{"compound": "4H-SiC", "system": "diffusion of the Ga_Si-V_Si complex, 1- charge state, unpaired electrons: 2", "method": "HSE06", "E_mig within the (0 0 1) plane [eV]": 5.45, "energy of the highest saddle point for an impurity jump [eV]": 4.48}